HSE06 predicts that Ge₃Se₅O in P1 has a Se–neighbour distance averaged over the 2 closest atoms of 2.381 Å. PBEsol gives ScNi₄Ag in F-43m (remark: doubtful) a ρ of 8.449 g/cm³, an average nearest-neighbor distance ⟨dNN⟩ of 2.513 Å, a lattice constant a of 6.729 Å and a mean Sc-site bond distance (CN = 16) of 2.821 Å.